Relaxed structures from a DFT study of interstitial He at the C core of the basal 90° Shockley partial in SiC (P63mc)

They can include metastable forms and reference structures, such as a clean host or a free molecule. Learned potentials proposed many of the starting structures, and made any amorphous part.

The defect in the dipole's cell (C448HeSi448, charge -1, net moment 1 μB), relaxed in r2SCAN:
897
Lattice="19.5527 -20.1928 -1.5565 17.7566 20.1928 1.5522 0 0 12.3107" pbc="T T T"
Si 8.967 -2.389 -0.161
C 8.889 -5.499 -0.055
C 17.573 -17.965 -0.021
Si 19.367 -17.344 -0.018
C 19.452 -15.449 -0.017
Si 15.938 -14.796 -0.015
Si 21.242 -14.825 -0.018
C 15.97 -12.906 -0.014
C 21.282 -12.921 -0.017
Si 14.206 -12.276 -0.013
Si 19.512 -12.289 -0.015
Si 24.853 -12.313 -0.02
C 14.206 -10.403 -0.012
C 19.521 -10.396 -0.013
C 24.866 -10.399 -0.015
Si 12.43 -9.792 -0.013
Si 17.743 -9.766 -0.011
Si 23.085 -9.757 -0.013
Si 28.433 -9.764 -0.015
C 12.415 -7.921 -0.017
C 17.723 -7.874 -0.009
C 23.077 -7.845 -0.009
C 28.442 -7.833 -0.009
Si 8.883 -7.346 -0.03
Si 14.173 -7.283 -0.01
Si 19.491 -7.241 -0.008
Si 24.859 -7.2 -0.008
Si 30.234 -7.208 -0.018
C 14.135 -5.408 -0.005
C 19.44 -5.351 -0.006
C 24.83 -5.287 -0.003
C 30.259 -5.29 -0.022
Si 10.646 -4.886 -0.01
Si 5.407 -4.802 -0.026
Si 15.877 -4.748 -0.003
Si 21.204 -4.707 -0.007
Si 32.08 -4.69 -0.015
Si 26.619 -4.62 0.031
C 10.655 -3.057 0.006
C 5.478 -2.93 -0.032
C 15.781 -2.858 0.005
C 21.091 -2.811 -0.009
C 32.16 -2.785 -0.021
Si 13.993 -2.253 0.01
Si 3.777 -2.23 -0.013
Si 19.271 -2.198 -0.003
Si 24.644 -2.116 0.012
Si 30.373 -2.109 -0.032
C 13.797 -0.366 0.029
C 3.947 -0.336 -0.006
C 19.064 -0.313 0
C 35.998 -0.304 -0.015
Si 5.798 0.251 0.045
C 26.564 -2.685 0.091
Si 11.993 0.225 0.082
Si 27.169 0.537 0.37
Si 9.351 0.148 1.251
C 8.074 -3.003 1.39
Si 25.08 0.535 1.404
C 8.955 2.072 1.431
C 20.224 -17.98 1.523
C 22.116 -15.466 1.522
C 16.804 -15.432 1.522
Si 23.92 -14.855 1.517
Si 18.583 -14.809 1.521
C 13.326 -12.883 1.527
C 18.622 -12.912 1.523
C 23.952 -12.939 1.52
Si 16.857 -12.282 1.524
Si 22.179 -12.297 1.522
C 11.55 -10.412 1.527
C 16.86 -10.399 1.526
C 22.191 -10.395 1.525
C 27.54 -10.41 1.523
Si 9.773 -9.806 1.525
Si 15.085 -9.777 1.528
Si 20.409 -9.763 1.527
Si 25.761 -9.757 1.524
C 9.767 -7.944 1.513
C 15.065 -7.895 1.528
C 20.393 -7.862 1.53
C 25.762 -7.833 1.529
Si 11.533 -7.329 1.527
Si 16.825 -7.257 1.531
Si 22.168 -7.227 1.53
Si 27.549 -7.19 1.534
C 11.517 -5.476 1.531
C 6.259 -5.45 1.511
C 16.776 -5.372 1.535
C 22.121 -5.331 1.532
C 27.557 -5.269 1.546
Si 8.029 -4.855 1.466
Si 13.246 -4.788 1.534
Si 18.529 -4.726 1.534
Si 23.893 -4.677 1.534
Si 29.384 -4.657 1.531
C 2.885 -2.866 1.53
C 13.18 -2.9 1.547
C 18.419 -2.834 1.537
C 23.778 -2.782 1.536
C 29.453 -2.76 1.531
Si 6.37 -2.289 1.497
Si 11.405 -2.31 1.544
Si 16.616 -2.217 1.545
Si 21.941 -2.175 1.534
Si 33.114 -2.174 1.522
C 6.477 -0.477 1.542
C 1.325 -0.316 1.539
C 21.697 -0.293 1.532
C 33.353 -0.281 1.495
Si 3.138 0.297 1.544
Si 19.898 0.328 1.543
Si 35.155 0.335 1.517
Si 29.923 0.394 1.521
C 3.344 2.193 1.537
C 19.729 2.221 1.545
Si 10.758 2.745 1.525
Si 5.177 2.79 1.53
Si 16.161 2.822 1.549
Si 21.471 2.866 1.541
Si 31.856 2.893 1.54
C 5.244 4.698 1.531
C 10.689 4.654 1.537
C 16.074 4.715 1.545
C 21.399 4.75 1.546
C 31.919 4.779 1.54
Si 7.055 5.299 1.513
Si 12.471 5.313 1.544
Si 17.842 5.357 1.544
Si 28.426 5.458 1.547
C 7.077 7.227 1.529
C 12.445 7.226 1.543
C 17.801 7.252 1.543
C 23.12 7.283 1.547
C 28.426 7.322 1.542
Si 10.654 7.85 1.54
Si 16.016 7.872 1.543
Si 21.343 7.89 1.544
Si 26.651 7.917 1.548
C 10.658 9.771 1.542
C 16.008 9.766 1.543
C 21.33 9.767 1.542
C 26.644 9.776 1.539
Si 14.23 10.402 1.543
Si 19.559 10.399 1.542
Si 24.868 10.387 1.54
C 14.251 12.309 1.545
C 19.572 12.288 1.541
C 24.867 12.252 1.534
Si 16.041 12.93 1.544
Si 21.348 12.904 1.539
C 16.094 14.824 1.544
C 21.386 14.782 1.536
Si 17.891 15.452 1.543
C 17.998 17.347 1.545
Si 16.252 17.994 1.544
Si 27.661 -2.094 1.606
C 11.189 -0.42 1.595
C 16.404 -0.331 1.561
Si 14.582 0.284 1.584
C 14.396 2.18 1.555
C 30.081 2.288 1.556
C 24.911 2.386 1.552
Si 26.662 2.992 1.601
C 26.665 4.846 1.573
Si 23.148 5.405 1.551
C 28.153 -0.24 1.736
C 8.629 -0.604 2.745
Si 8.884 -7.335 3.047
C 8.884 -5.479 3.026
Si 8.857 -2.383 2.955
Si 24.684 -2.12 3.045
C 24.412 -0.237 3.001
C 30.815 -0.25 3.012
Si 32.559 0.36 3.047
Si 7.932 2.704 2.991
C 7.956 4.638 3.034
C 17.568 -17.964 3.058
Si 19.362 -17.341 3.059
C 19.449 -15.447 3.06
Si 15.948 -14.782 3.062
Si 21.24 -14.823 3.058
C 15.976 -12.898 3.064
C 21.281 -12.92 3.06
Si 14.209 -12.278 3.067
Si 19.511 -12.288 3.063
Si 24.855 -12.314 3.057
C 14.208 -10.406 3.067
C 19.52 -10.396 3.066
C 24.867 -10.399 3.063
Si 12.433 -9.796 3.066
Si 17.742 -9.767 3.067
Si 23.085 -9.757 3.064
Si 28.433 -9.762 3.065
C 12.421 -7.931 3.063
C 17.721 -7.875 3.069
C 23.077 -7.845 3.068
C 28.442 -7.832 3.074
Si 14.174 -7.284 3.067
Si 19.49 -7.242 3.069
Si 24.859 -7.201 3.068
Si 30.234 -7.207 3.075
C 14.138 -5.409 3.07
C 19.437 -5.353 3.073
C 24.833 -5.29 3.069
C 30.261 -5.29 3.082
Si 5.418 -4.798 3.057
Si 10.635 -4.848 3.058
Si 15.878 -4.748 3.075
Si 21.201 -4.709 3.071
Si 32.087 -4.698 3.071
Si 26.622 -4.622 3.075
C 10.616 -2.983 3.073
C 5.507 -2.924 3.058
C 15.781 -2.856 3.083
C 21.084 -2.816 3.072
C 32.179 -2.803 3.074
C 26.572 -2.689 3.078
Si 13.989 -2.254 3.093
Si 3.794 -2.234 3.067
Si 19.267 -2.199 3.077
Si 30.411 -2.113 3.067
C 13.733 -0.373 3.147
C 3.962 -0.341 3.096
C 19.053 -0.315 3.076
C 35.99 -0.302 3.068
Si 5.795 0.229 3.062
Si 0.496 0.32 3.082
Si 17.253 0.311 3.09
Si 22.556 0.36 3.051
C 6.065 2.134 3.054
C 11.719 2.142 3.106
C 17.077 2.205 3.087
C 22.357 2.247 3.083
C 32.706 2.255 3.072
C 27.525 2.377 3.147
Si 2.485 2.827 3.08
Si 13.477 2.796 3.098
Si 18.829 2.844 3.082
Si 24.072 2.93 3.102
Si 34.482 2.87 3.07
Si 29.275 2.999 3.09
C 13.39 4.694 3.086
C 18.745 4.732 3.082
C 24.032 4.801 3.101
C 29.299 4.85 3.081
Si 9.758 5.273 3.07
Si 15.164 5.342 3.085
Si 20.503 5.375 3.083
Si 25.783 5.446 3.107
Si 31.069 5.436 3.079
C 9.759 7.206 3.078
C 15.127 7.244 3.083
C 20.465 7.264 3.083
C 25.77 7.311 3.091
Si 7.978 7.859 3.071
Si 13.335 7.861 3.083
Si 18.685 7.881 3.082
Si 23.995 7.906 3.086
Si 29.31 7.919 3.082
C 13.333 9.768 3.083
C 18.674 9.767 3.081
C 23.984 9.771 3.079
Si 11.553 10.417 3.082
Si 16.9 10.401 3.082
Si 22.213 10.395 3.08
C 11.568 12.342 3.084
C 16.919 12.299 3.082
C 22.219 12.274 3.077
Si 18.701 12.922 3.08
Si 23.993 12.878 3.072
Si 13.366 12.95 3.082
C 18.753 14.81 3.081
C 13.41 14.851 3.082
Si 20.542 15.435 3.078
Si 15.221 15.467 3.082
C 15.323 17.365 3.082
Si 18.909 17.982 3.085
Si 11.878 0.211 3.19
He 9.983 0.979 3.168
Si 27.873 0.564 3.441
Si 8.354 0.181 4.379
C 8.071 -3.02 4.528
Si 29.966 0.54 4.469
C 8.78 2.092 4.548
C 20.222 -17.977 4.596
Si 22.032 -17.359 4.596
C 22.115 -15.462 4.595
C 16.801 -15.434 4.6
Si 23.918 -14.851 4.59
Si 18.581 -14.809 4.6
C 13.323 -12.89 4.605
C 18.621 -12.912 4.602
C 23.952 -12.937 4.595
Si 16.856 -12.281 4.604
Si 22.178 -12.296 4.599
C 11.551 -10.412 4.605
C 16.86 -10.398 4.606
C 22.191 -10.394 4.603
C 27.539 -10.41 4.6
Si 9.774 -9.808 4.6
Si 15.085 -9.775 4.606
Si 20.409 -9.761 4.604
Si 25.761 -9.755 4.602
C 9.768 -7.948 4.587
C 15.064 -7.892 4.608
C 20.394 -7.86 4.608
C 25.761 -7.83 4.607
Si 11.532 -7.328 4.596
Si 16.825 -7.256 4.609
Si 22.171 -7.224 4.607
Si 27.544 -7.18 4.613
C 6.26 -5.46 4.593
C 11.516 -5.471 4.595
C 16.776 -5.372 4.613
C 22.127 -5.326 4.609
C 27.534 -5.245 4.625
Si 8.027 -4.869 4.568
Si 13.252 -4.799 4.611
Si 18.529 -4.727 4.613
Si 23.905 -4.67 4.607
Si 29.338 -4.606 4.607
C 2.89 -2.862 4.608
C 13.194 -2.92 4.625
C 18.418 -2.834 4.617
C 23.812 -2.767 4.599
C 29.335 -2.632 4.603
Si 11.421 -2.372 4.641
Si 6.391 -2.293 4.593
Si 16.617 -2.218 4.623
Si 21.953 -2.173 4.604
Si 33.125 -2.175 4.604
C 1.349 -0.316 4.629
C 16.418 -0.331 4.631
C 21.697 -0.293 4.581
C 33.353 -0.283 4.601
Si 3.176 0.297 4.644
Si 19.896 0.328 4.605
Si 35.152 0.337 4.609
Si 25.12 0.386 4.6
C 3.361 2.191 4.623
C 14.413 2.183 4.635
C 19.724 2.221 4.62
C 24.958 2.285 4.633
C 30.138 2.39 4.618
Si 10.703 2.702 4.626
Si 5.201 2.774 4.613
Si 16.17 2.826 4.628
Si 21.465 2.866 4.619
Si 31.889 2.936 4.613
C 10.662 4.63 4.62
C 5.254 4.686 4.612
C 16.078 4.717 4.623
C 21.396 4.752 4.622
C 26.663 4.833 4.648
C 31.939 4.808 4.615
Si 7.064 5.29 4.592
Si 12.459 5.3 4.621
Si 17.844 5.358 4.622
Si 23.142 5.418 4.627
Si 28.426 5.447 4.63
C 7.08 7.222 4.607
C 12.439 7.219 4.621
C 17.803 7.254 4.621
C 23.116 7.291 4.624
C 28.426 7.315 4.623
Si 10.653 7.853 4.617
Si 16.017 7.873 4.621
Si 21.341 7.893 4.622
Si 26.652 7.915 4.626
C 10.658 9.772 4.62
C 16.009 9.768 4.621
C 21.329 9.769 4.619
C 26.644 9.774 4.617
Si 14.231 10.405 4.621
Si 19.559 10.401 4.62
Si 24.87 10.388 4.617
C 14.251 12.312 4.621
C 19.573 12.29 4.619
C 24.869 12.256 4.61
Si 16.041 12.932 4.621
Si 21.35 12.906 4.616
C 16.094 14.825 4.621
C 21.393 14.786 4.615
Si 17.892 15.453 4.62
C 17.999 17.35 4.623
Si 16.25 17.995 4.622
Si 27.38 -2.065 4.672
C 6.584 -0.402 4.661
Si 14.609 0.287 4.652
Si 26.668 2.973 4.675
C 26.894 -0.234 4.798
C 11.047 -0.542 4.864
C 9.489 -0.552 5.611
Si 8.98 -2.389 6.001
C 17.57 -17.964 6.132
Si 19.363 -17.34 6.134
C 19.45 -15.447 6.137
Si 15.938 -14.796 6.14
Si 21.24 -14.822 6.135
C 15.97 -12.905 6.142
C 21.281 -12.918 6.138
Si 14.206 -12.276 6.143
Si 19.511 -12.288 6.14
Si 24.852 -12.31 6.134
C 14.206 -10.404 6.144
C 19.52 -10.395 6.143
C 24.865 -10.397 6.14
Si 12.43 -9.792 6.144
Si 17.743 -9.765 6.144
Si 23.084 -9.756 6.142
Si 28.433 -9.763 6.14
C 12.415 -7.922 6.143
C 17.722 -7.873 6.147
C 23.077 -7.845 6.146
C 28.442 -7.832 6.146
Si 8.886 -7.355 6.125
Si 14.173 -7.283 6.148
Si 19.491 -7.241 6.147
Si 24.858 -7.199 6.147
Si 30.234 -7.207 6.138
C 8.895 -5.511 6.103
C 30.259 -5.29 6.133
Si 10.648 -4.891 6.146
Si 5.412 -4.806 6.129
Si 21.203 -4.707 6.148
Si 32.08 -4.691 6.14
C 5.493 -2.923 6.126
C 21.09 -2.811 6.146
C 32.159 -2.785 6.134
Si 30.372 -2.109 6.123
C 24.235 -0.262 6.104
C 36 -0.303 6.14
C 30.635 -0.217 6.075
Si 22.492 0.351 6.131
Si 32.489 0.371 6.118
C 32.693 2.256 6.15
Si 7.946 2.726 6.109
C 7.956 4.651 6.137
Si 7.977 7.861 6.149
C 14.135 -5.408 6.154
C 19.439 -5.351 6.15
C 24.83 -5.287 6.152
Si 15.877 -4.748 6.154
Si 26.619 -4.62 6.186
C 10.662 -3.063 6.165
C 15.782 -2.858 6.163
C 26.564 -2.685 6.246
Si 13.995 -2.253 6.168
Si 3.791 -2.236 6.152
Si 19.27 -2.198 6.154
Si 24.643 -2.116 6.168
C 13.797 -0.365 6.194
C 4.043 -0.344 6.208
C 19.063 -0.313 6.157
Si 11.997 0.224 6.249
Si 0.49 0.323 6.152
Si 17.249 0.311 6.173
C 6.09 2.141 6.178
C 11.7 2.122 6.165
C 17.076 2.204 6.17
C 22.348 2.246 6.153
C 27.514 2.354 6.226
Si 13.473 2.793 6.164
Si 18.83 2.842 6.163
Si 24.066 2.934 6.155
Si 29.267 2.947 6.173
Si 34.476 2.868 6.15
C 13.387 4.689 6.161
C 18.745 4.73 6.162
C 24.029 4.803 6.159
C 29.293 4.819 6.167
Si 9.759 5.284 6.153
Si 15.163 5.339 6.16
Si 20.503 5.374 6.162
Si 25.783 5.444 6.18
Si 31.063 5.425 6.157
C 9.759 7.212 6.156
C 15.126 7.242 6.159
C 20.466 7.263 6.161
C 25.77 7.31 6.167
Si 13.336 7.86 6.158
Si 18.685 7.88 6.16
Si 23.995 7.905 6.163
Si 29.311 7.92 6.159
C 13.335 9.766 6.159
C 18.674 9.767 6.159
C 23.985 9.771 6.157
Si 11.556 10.413 6.159
Si 16.9 10.401 6.16
Si 22.213 10.394 6.157
C 11.574 12.331 6.162
C 16.919 12.299 6.16
C 22.218 12.272 6.155
Si 13.369 12.948 6.162
Si 18.702 12.922 6.158
Si 23.993 12.872 6.15
C 13.416 14.847 6.164
C 18.754 14.811 6.158
Si 20.543 15.436 6.155
Si 15.224 15.466 6.161
C 15.33 17.363 6.162
Si 18.913 17.982 6.164
Si 5.923 0.241 6.251
Si 27.169 0.537 6.525
Si 9.419 0.201 7.402
C 8.072 -3.034 7.536
Si 8.031 -4.879 7.62
C 33.349 -0.281 7.648
Si 25.08 0.535 7.559
C 8.969 2.098 7.59
C 20.217 -17.977 7.673
Si 22.027 -17.358 7.674
C 22.112 -15.46 7.674
C 16.804 -15.433 7.677
Si 18.583 -14.808 7.676
Si 23.915 -14.848 7.67
C 13.326 -12.884 7.682
C 18.622 -12.912 7.678
C 23.951 -12.935 7.673
Si 16.856 -12.282 7.68
Si 22.177 -12.295 7.677
C 11.55 -10.413 7.684
C 16.86 -10.398 7.682
C 22.19 -10.393 7.681
C 27.54 -10.409 7.679
Si 9.774 -9.808 7.681
Si 15.085 -9.777 7.683
Si 20.409 -9.762 7.682
Si 25.76 -9.756 7.68
C 9.767 -7.946 7.671
C 15.065 -7.894 7.685
C 20.392 -7.862 7.685
C 25.762 -7.832 7.685
Si 11.532 -7.326 7.687
Si 16.826 -7.256 7.687
Si 22.168 -7.226 7.685
Si 27.549 -7.19 7.69
C 6.257 -5.457 7.668
C 11.513 -5.467 7.694
C 16.776 -5.372 7.692
C 22.121 -5.331 7.688
C 27.557 -5.269 7.701
Si 13.244 -4.787 7.692
Si 18.529 -4.726 7.69
Si 23.893 -4.677 7.689
Si 29.384 -4.657 7.686
C 2.882 -2.871 7.682
C 13.175 -2.897 7.708
C 18.418 -2.833 7.693
C 23.778 -2.782 7.692
C 29.452 -2.76 7.686
Si 6.373 -2.357 7.674
Si 11.401 -2.311 7.699
Si 16.615 -2.216 7.703
Si 21.942 -2.175 7.69
Si 33.112 -2.174 7.676
C 1.329 -0.316 7.69
C 16.401 -0.331 7.72
C 21.697 -0.293 7.688
Si 3.139 0.303 7.7
Si 14.577 0.285 7.749
Si 19.899 0.329 7.699
Si 35.149 0.336 7.667
Si 29.922 0.394 7.677
C 3.342 2.197 7.692
C 14.39 2.179 7.716
C 19.73 2.221 7.701
C 30.08 2.287 7.711
C 24.911 2.386 7.707
Si 5.174 2.796 7.689
Si 10.753 2.755 7.688
Si 16.158 2.822 7.707
Si 21.472 2.866 7.697
Si 31.855 2.893 7.695
C 5.244 4.7 7.686
C 10.69 4.661 7.694
C 16.072 4.713 7.701
C 21.399 4.75 7.701
C 26.665 4.846 7.728
C 31.919 4.779 7.695
Si 7.053 5.308 7.669
Si 12.47 5.314 7.7
Si 17.841 5.356 7.7
Si 23.149 5.405 7.707
Si 28.426 5.458 7.702
C 7.075 7.232 7.686
C 12.445 7.227 7.698
C 17.8 7.252 7.699
C 23.12 7.283 7.702
C 28.426 7.321 7.698
Si 10.654 7.852 7.697
Si 16.014 7.871 7.699
Si 21.344 7.89 7.699
Si 26.651 7.917 7.704
C 10.658 9.772 7.698
C 16.008 9.765 7.699
C 21.33 9.766 7.696
C 26.645 9.776 7.695
Si 14.23 10.402 7.699
Si 19.56 10.399 7.697
Si 24.868 10.385 7.695
C 14.251 12.309 7.7
C 19.573 12.288 7.696
C 24.867 12.25 7.689
Si 16.041 12.93 7.699
Si 21.349 12.903 7.693
C 16.094 14.824 7.699
C 21.39 14.783 7.692
Si 17.892 15.451 7.697
C 17.999 17.346 7.699
Si 16.252 17.994 7.699
Si 27.66 -2.094 7.762
C 11.175 -0.421 7.781
Si 26.662 2.992 7.756
C 6.744 -0.522 7.892
C 28.153 -0.24 7.892
C 8.275 -0.53 8.648
Si 8.803 -2.358 9.079
Si 7.937 2.712 9.138
C 17.568 -17.965 9.213
Si 19.361 -17.342 9.214
C 19.448 -15.448 9.215
Si 15.949 -14.783 9.218
Si 21.239 -14.823 9.214
C 15.976 -12.898 9.22
C 21.28 -12.919 9.216
Si 14.209 -12.278 9.222
Si 19.511 -12.288 9.218
Si 24.854 -12.314 9.212
C 14.208 -10.406 9.223
C 19.52 -10.396 9.221
C 24.867 -10.399 9.218
Si 12.433 -9.795 9.222
Si 17.742 -9.767 9.222
Si 23.085 -9.757 9.22
Si 28.433 -9.763 9.221
C 12.421 -7.929 9.22
C 17.722 -7.875 9.225
C 23.077 -7.846 9.223
C 28.442 -7.832 9.229
Si 8.884 -7.339 9.205
Si 14.175 -7.283 9.223
Si 19.49 -7.242 9.225
Si 24.859 -7.201 9.224
Si 30.234 -7.207 9.23
C 8.879 -5.482 9.184
C 14.137 -5.407 9.226
C 19.438 -5.353 9.228
C 24.833 -5.29 9.225
C 30.261 -5.29 9.238
Si 5.408 -4.815 9.216
Si 10.618 -4.831 9.213
Si 15.876 -4.746 9.231
Si 21.202 -4.709 9.227
Si 32.086 -4.698 9.226
Si 26.622 -4.622 9.231
C 5.489 -2.94 9.217
C 10.575 -2.939 9.225
C 15.776 -2.853 9.24
C 21.084 -2.816 9.228
C 32.179 -2.803 9.229
C 26.572 -2.689 9.233
Si 3.777 -2.246 9.221
Si 19.268 -2.199 9.233
Si 24.684 -2.12 9.2
Si 30.41 -2.113 9.222
C 3.95 -0.348 9.237
C 19.054 -0.315 9.231
C 35.979 -0.302 9.215
C 24.413 -0.237 9.157
C 30.815 -0.25 9.167
Si 0.478 0.322 9.226
Si 17.254 0.312 9.246
Si 22.557 0.36 9.206
Si 32.558 0.36 9.202
C 6.057 2.134 9.209
C 17.077 2.205 9.243
C 22.357 2.247 9.238
C 32.706 2.254 9.227
Si 18.829 2.844 9.237
Si 34.481 2.87 9.225
Si 29.276 2.998 9.246
C 7.951 4.641 9.188
C 13.379 4.681 9.241
C 18.745 4.731 9.238
C 29.299 4.85 9.236
Si 9.756 5.275 9.227
Si 15.158 5.335 9.241
Si 20.503 5.375 9.239
Si 31.07 5.436 9.234
C 9.757 7.207 9.234
C 15.124 7.239 9.239
C 20.465 7.263 9.238
C 25.771 7.311 9.246
Si 7.977 7.861 9.228
Si 13.333 7.859 9.239
Si 18.685 7.88 9.237
Si 23.995 7.905 9.241
Si 29.311 7.918 9.238
C 13.332 9.767 9.239
C 18.673 9.766 9.236
C 23.984 9.77 9.235
Si 11.553 10.417 9.238
Si 16.9 10.4 9.237
Si 22.212 10.393 9.235
C 11.568 12.342 9.24
C 16.919 12.298 9.237
C 22.217 12.271 9.232
Si 18.701 12.92 9.236
Si 23.992 12.871 9.227
Si 13.366 12.95 9.238
C 18.752 14.808 9.235
C 13.409 14.85 9.237
Si 20.539 15.43 9.232
Si 15.22 15.467 9.237
C 15.321 17.364 9.235
Si 18.906 17.98 9.237
Si 13.983 -2.247 9.251
C 13.712 -0.365 9.308
Si 5.75 0.239 9.271
C 11.666 2.12 9.258
C 27.525 2.377 9.303
Si 13.455 2.781 9.255
Si 24.072 2.93 9.257
C 24.032 4.801 9.256
Si 25.784 5.445 9.262
Si 11.828 0.218 9.369
Si 27.874 0.564 9.597
Si 8.31 0.203 10.476
Si 29.967 0.539 10.625
Si 23.917 -14.851 10.747
C 9.767 -7.945 10.744
Si 11.529 -7.322 10.749
C 6.255 -5.463 10.749
C 11.51 -5.46 10.745
Si 8.018 -4.863 10.719
C 8.049 -3.005 10.666
C 21.698 -0.293 10.737
C 8.786 2.073 10.672
Si 7.06 5.288 10.748
C 20.221 -17.979 10.751
Si 22.032 -17.362 10.752
C 22.114 -15.463 10.751
C 16.802 -15.435 10.756
Si 18.582 -14.811 10.756
C 13.322 -12.89 10.761
C 18.622 -12.913 10.758
C 23.951 -12.937 10.751
Si 16.857 -12.282 10.76
Si 22.178 -12.296 10.755
C 11.55 -10.412 10.76
C 16.86 -10.398 10.762
C 22.191 -10.394 10.758
C 27.539 -10.412 10.756
Si 9.774 -9.807 10.756
Si 15.085 -9.775 10.761
Si 20.41 -9.762 10.76
Si 25.761 -9.756 10.758
C 15.065 -7.892 10.762
C 20.394 -7.86 10.763
C 25.761 -7.831 10.763
Si 16.825 -7.256 10.764
Si 22.171 -7.224 10.763
Si 27.544 -7.181 10.768
C 16.776 -5.372 10.768
C 22.128 -5.326 10.765
C 27.534 -5.245 10.78
Si 13.249 -4.797 10.765
Si 18.529 -4.726 10.768
Si 23.905 -4.67 10.763
Si 29.338 -4.606 10.763
C 2.876 -2.868 10.758
C 13.183 -2.917 10.777
C 18.418 -2.834 10.771
C 23.812 -2.767 10.755
C 29.335 -2.632 10.758
Si 11.411 -2.363 10.797
Si 6.361 -2.295 10.759
Si 16.617 -2.216 10.777
Si 21.953 -2.173 10.76
Si 33.124 -2.175 10.759
Si 27.38 -2.065 10.828
C 6.548 -0.4 10.808
C 1.315 -0.316 10.763
C 16.418 -0.331 10.784
C 33.352 -0.283 10.757
Si 3.122 0.302 10.776
Si 14.606 0.287 10.804
Si 19.897 0.328 10.76
Si 35.15 0.336 10.763
Si 25.12 0.386 10.756
C 3.345 2.195 10.765
C 14.405 2.181 10.786
C 19.725 2.221 10.774
C 24.959 2.284 10.788
C 30.139 2.39 10.774
Si 10.678 2.676 10.768
Si 5.185 2.79 10.765
Si 16.166 2.825 10.781
Si 21.465 2.866 10.774
Si 31.889 2.936 10.769
Si 26.669 2.973 10.83
C 10.653 4.616 10.773
C 5.247 4.695 10.761
C 16.076 4.715 10.778
C 21.396 4.752 10.777
C 26.663 4.833 10.804
C 31.939 4.808 10.771
Si 12.451 5.292 10.777
Si 17.843 5.358 10.777
Si 23.142 5.418 10.783
Si 28.426 5.447 10.785
C 7.079 7.22 10.762
C 12.436 7.214 10.776
C 17.802 7.253 10.776
C 23.116 7.291 10.78
C 28.426 7.314 10.778
Si 10.651 7.85 10.773
Si 16.015 7.871 10.776
Si 21.341 7.892 10.777
Si 26.652 7.915 10.782
C 10.658 9.771 10.775
C 16.008 9.766 10.776
C 21.328 9.768 10.774
C 26.644 9.774 10.773
Si 14.23 10.404 10.776
Si 19.558 10.399 10.775
Si 24.869 10.387 10.772
C 14.25 12.311 10.777
C 19.571 12.287 10.774
C 24.868 12.254 10.766
Si 16.04 12.931 10.776
Si 21.347 12.9 10.772
C 16.092 14.824 10.775
C 21.386 14.778 10.77
Si 17.889 15.451 10.774
C 17.993 17.348 10.774
Si 16.245 17.994 10.774
C 11.019 -0.535 11.007
C 26.894 -0.234 10.954
C 9.463 -0.567 11.693
C 30.637 -0.217 12.232
C 24.235 -0.262 12.26
Si 0.487 0.321 12.308
Si 17.25 0.311 12.325
Si 22.492 0.35 12.286
Si 32.492 0.37 12.275
C 6.061 2.15 12.308
C 11.696 2.12 12.305
C 17.076 2.204 12.321
C 22.348 2.246 12.309
C 32.694 2.256 12.306
Si 7.932 2.697 12.26
Si 13.468 2.792 12.316
Si 18.83 2.842 12.317
Si 24.066 2.934 12.31
Si 29.267 2.947 12.329
Si 34.478 2.867 12.307
C 7.952 4.634 12.288
C 13.385 4.688 12.316
C 18.745 4.73 12.316
C 24.029 4.803 12.314
C 29.293 4.819 12.322
Si 9.754 5.273 12.307
Si 15.162 5.338 12.315
Si 20.503 5.374 12.317
Si 25.783 5.443 12.336
Si 31.063 5.425 12.312
C 9.758 7.206 12.311
C 15.126 7.241 12.315
C 20.466 7.263 12.316
C 25.77 7.309 12.323
Si 7.977 7.858 12.305
Si 13.334 7.857 12.313
Si 18.685 7.88 12.315
Si 23.995 7.905 12.318
Si 29.31 7.92 12.315
C 13.334 9.764 12.314
C 18.673 9.766 12.314
C 23.984 9.77 12.312
Si 11.555 10.412 12.315
Si 16.899 10.4 12.314
Si 22.212 10.393 12.313
C 11.574 12.331 12.318
C 16.918 12.298 12.314
C 22.217 12.27 12.31
Si 13.369 12.947 12.318
Si 18.7 12.92 12.313
Si 23.992 12.869 12.307
C 13.415 14.847 12.319
C 18.75 14.808 12.312
Si 20.536 15.432 12.31
Si 15.224 15.466 12.316
C 15.329 17.363 12.317
Si 18.901 17.981 12.314
C 27.514 2.354 12.381
